Calculated properties

tetragonal ReLa₂O₅ (I4/m, No. 87) (gap: HSE06, wavelength: 589, thickness: 500) was studied in r²SCAN with independent particles and HSE06's gap, at 589 nm, where its real part of the refractive index at 589 nm (provided the direct gap exceeds the photon energy) equals 2.40 and its Δn at 589 nm (for hν < direct E_g) equals 0.190.
stannite ZnCu₂SiTe₄ was studied in r2SCAN, where its clamped-ion permittivity ε_∞ computed with the r2SCAN functional equals 11.11.
monoclinic Al₂GaP₃ (Cc, No. 9) was studied in r2SCAN, where its average volume per atom equals 20.4 Å^3/atom.
Nb2Ge (Pnma) was studied in r2SCAN, where its elastic shear modulus equals 100 GPa and its elastic modulus (E) equals 255 GPa.